Computed values

SrZrGeO$_5$ (space group C2/c, No. 15) was studied in DD-r2SCANH with spin-orbit coupling, where its excess of the least direct gap over the band gap by DD-r2SCANH equals 0.00 eV.
Within DFT-r2SCAN, the (102) surface of La2PdCu3 (space group Fmmm) is found to have a work function of 3.17 eV.
Sc2Mo3O12 (space group Pbcn) (element: Li) was studied in DFT-HSE06, where its mean binding energy of Li in the voids equals 1.18 eV, its mean voltage on filling with Li equals 1.18 V, its swelling on filling with Li equals -2.1 % and its calculated band gap once filled with Li equals 1.33 eV.
The (010) facet of epsilon-Cu$_3$Sn (space group Cmcm, No. 63) was studied in DFT-r2SCAN, where its surface energy equals 0.90 J/m2.
Within RPA, on RPBE's structures, the (001) facet of perovskite-type SmRh$_3$B (sites: 2) is found to have an adsorption energy of CO in the RPA of -2.01 eV.
The (101) surface of Zr3Ge (space group P42/n) was studied in r2SCAN+rVV10, where its work function equals 3.62 eV.
Within DFT-r2SCAN, the (11$\bar{1}$) facet of Cd$_7$BeIn$_{16}$Br$_{32}$ (space group C2/m, No. 12) (remark: perhaps lowered by a distortion) is found to have a surface energy of 0.06 J/m2.
PtHg$_7$As$_{16}$ (space group P$\bar{1}$, No. 2) was studied in r2SCAN+rVV10, where its calculated band gap equals 0.00 eV.
Within DFT-r2SCAN, Ta3Ru4Cu (space group Im-3m) is found to have a shear modulus of 114 GPa and a Young's modulus of 299 GPa.
Within DFT-r2SCAN, TlGaSe$_2$ (space group I4/mcm, No. 140) is found to have an energy of the cheapest swap of two unlike atoms of 2.06 eV.
Mn$_2$Fe$_4$GeSi (space group R$\bar{3}$m, No. 166) was studied in DFT-r2SCAN, where its formation energy equals -0.08 eV/atom.
Sr$_3$B$_2$S$_6$ (space group C2/c, No. 15) was studied in DFT-HSE06, where its calculated least direct gap equals 3.28 eV.